{"compound": "bare Ta(110)", "system": "surface Ta atom (bonded to 10 Ta, and to F and 3 C of the adsorbate; 0.1 Å above the adsorbate-free surface's top heavy atom) beside reacted hexafluorobutadiene (split into 4 × F (on Ta) and C4F2 (on Ta)), coverage 0.81 per nm²", "method": "r²SCAN+rVV10", "remark": "other products may be lower", "shortest bond length Ta-Ta [Å]": 2.83, "longest bond length Ta-Ta [Å]": 3.34, "bond length Ta-F (to the adsorbate) [Å]": 2.22, "shortest bond length Ta-C (to the adsorbate) [Å]": 2.28, "longest bond length Ta-C (to the adsorbate) [Å]": 2.59}